Compound, Space group, Case, Method, Remark, E_form [eV]
La2AsTe, P4/mmm, "point defect Te(i)^{×}, 32-atom supercell, referenced to the pure elements", r2SCAN+SOC, doubtful: it includes the strain energy of another functional's geometry, 1.08
Ga2Mg3GeO8, Cm, "point defect v(O)^{×} (site 4 of 8), 28-atom supercell, referenced to the pure elements", LDA, doubtful: it includes the strain energy of another functional's geometry, 5.99
Ni3FeB2, C2, "point defect Fe(Ni)^{×} (next to 4 B, 1 Fe and 10 Ni), 36-atom supercell, referenced to the pure elements", vdW-DF-cx, doubtful: it includes the strain energy of another functional's geometry, 0.24
Hg2CdS3, Cm, "point defect Hg(Cd)^{×}, 30-atom supercell, referenced to the pure elements", BEEF-vdW, doubtful: it includes the strain energy of another functional's geometry, 1.33
V3NbTa4C4, P3m1, "point defect C(i)^{×}, 48-atom supercell, referenced to the pure elements", PET-OMat-S (machine-learned potential), -, -0.52
AlZn2Ba, R-3m, "point defect v(Al)^{×}, 32-atom supercell, referenced to the pure elements", r2SCAN, -, 1.12
SnGe6STe6, Cm, "point defect v(Ge)^{×} (site 6 of 6), 42-atom supercell, referenced to the pure elements", r2SCAN, -, 0.03
Al3NiPtCoZr3, P3, "point defect Al(Zr)^{×}, 27-atom supercell, referenced to the pure elements", r2SCAN+rVV10, -, 1.10